| Compound | Space group | System | Method | Remark | Result |
|---|---|---|---|---|---|
| cubic AlAs (aluminum arsenide) | No. 216 | In on Al's site at the Al core of the 30° Shockley partial, Burgers vector 1/6⟨112⟩, line along ⟨110⟩, glide plane (111), core structure: glide set, with its core atoms paired along the line, one defect per 16.1 Å of line | r2SCAN | - | distance between indium and its closest atom in the bulk, charge 0 2.60 Å; net charge on the indium atom from Löwdin population analysis, for the bulk defect with total charge 0 0.29 e; relaxation volume in the bulk, charge state 0 9.7 Å3 |
| gaseous Ta(CH3O)2Br3 | - | - | ωB97X-D3(BJ) | - | permanent electric dipole moment (μ) 0.88 D |
| 1L AlS (GaSe type) on polar 1L Ga2S3 (α-In2Se3 type) | - | 1×1/1×1 supercell, strain on the polar layer, polarization pointing toward GaSe-type AlS, which sits on the polar layer's fourfold-coordinated side | HSE06 on r2SCAN+rVV10 geometries | not checked against measurements | VB maximum at 0.27 of the Γ-to-M segment (upper vacuum level set to zero) -5.748 eV; layer 1 character of the valence-band maximum (bottom layer = 1) 100 %; layer 2 character of the valence-band maximum (bottom layer = 1) 0.00 %; conduction band edge at M with respect to the vacuum level above the slab -3.942 eV; share of the CBM partial charge density in layer 1 from the bottom 4 %; share of the CBM partial charge density in layer 2 from the bottom 96 % |
| α-cristobalite SiO2(101) with 4.9 single silanols per nm² | - | band of the O-H stretch of weakly hydrogen-bonded OH bonded to Si (the lower in wavenumber of 2 such; one mode per cell) at the reacting site after the step Mg-O-H* + HfCl4 → Mg-O-HfCl3* + HCl (earlier: MgCp2 binds at O-H and loses Cp as CpH, then H2O replaces the grafted group's Cp with OH, releasing CpH), 1.6 nm² cell | r2SCAN+rVV10 | such values missed their lab check in r2SCAN+rVV10; the product may have lower forms; rough for a hydrogen-bonded group | 0→1 transition wavenumber (Morse oscillator estimate) 3477 cm⁻¹ |
| Ag solute occupying a host-atom site in the Σ5 (310)/[001] symmetric tilt GB of fcc Cu | - | 0 K tensile test normal to the GB at fixed cross section, one Ag solute per 0.20 nm² of GB, bicrystal model with 40 sites, 3.6 Å smallest width and 12 Å GB spacing, elongation relative to the clean bicrystal, tension positive | PBEsol | - | normal stress σ at a strain of 18% 17.9 GPa; normal stress σ at a strain of 18.75% 17.8 GPa |
| 3C-SiC (F-43m) with Cd on 3.12% of the C sites (1.5×10²¹ cm⁻³) | - | periodic array of neutral dopants, at the undoped r2SCAN lattice, no spin-orbit coupling | TASK on r2SCAN geometries | not checked against measurements; its carriers are neither clearly free nor bound; the conduction band edge is ill-defined | doping-induced shift of the lowest level of the split conduction band edge (minority spin) -0.218 eV; spectral weight of the lowest level of the split conduction band edge (minority spin) 27 %; doping-induced shift of the second-lowest level of the split conduction band edge (minority spin) 0.263 eV; minority-spin spectral weight of the second-lowest CBM sublevel 63 % |
| Si2H6 adsorbed at the bare (0001) face of β-Si3N4 | - | molecularly adsorbed at 0.67 per nm² | r2SCAN+rVV10 | not checked against measurements; the surface is metastable, as it has a lower form; at best metastable, as a reacted form is lower in r2SCAN+rVV10 | binding energy to the surface (negative if bound) -1.16 eV |
| Ga dangling bond (backed by three N) with the Ga replaced by Mg, near the interface of SiO2 on the polar faces of GaN | - | 0.7 Å from the SiO2/Ga-face GaN(0001) interface (interface 1), on the GaN side | r2SCAN | one site in one model; not checked against measurements | passivation reaction energy (negative if exothermic) exchanging atoms with hcp Mg and α-Ga (Fermi level at mid-gap of GaN) -1.13 eV |